DFT results

With DFT-r2SCAN, we obtain for an O atom (bonded to 1 In, 1 Ga and 2 Zn; 3.17 Å from the defect) at an O vacancy holding one H (charge -1; as H on metal; the missing O was bonded to 2 In and 1 Zn; nearest metals In at 1.6 Å, In at 1.8 Å, Zn at 2.2 Å, Zn at 2.6 Å and In at 3.4 Å) in amorphous InGaZnO4 of low density (5.24 g/cm³) (remark: such values missed their lab check; a learned potential made the glass; metals trap two of the electrons, and in HSE06 such forms are almost never as stable as charge +1) a C_Q(¹⁷O) of 3.12 MHz and a quadrupolar asymmetry of 0.55.